Calculated properties

formula, symmetry, case, functional, ΔE_f [eV per atom]
ordered SnS0.5Se0.5, -, 2D slab, PET-OMat-S (machine-learned potential), -0.41
Ti3Mo3Al2C4, No. 164, -, r2SCAN, -0.61
Ba2AlTaO6 (barium aluminum tantalate), No. 123, -, PBEsol, -3.11
Cs2V2O5F2, No. 15, -, PBE+U, -2.61